## a shorted capacitor of polar (Pca21) Hf0.5Zr0.5O2 (001) between W(110) electrodes, 8 cation planes thick, ordered alloy, bcc W strained to fit the film, abrupt single-domain model, polarization counted from cubic fluorite, with 1/2 N added for each outermost cation at its top interface, at the bottom electrode
PBEsol with a finer k-mesh on r2SCAN+rVV10 geometries results
remark: the same calculation in r2SCAN+rVV10 missed its lab check; includes any change in the interface's bonding
change in the electron barrier on polarization switching (pointing away from the electrode minus toward it): -0.45 eV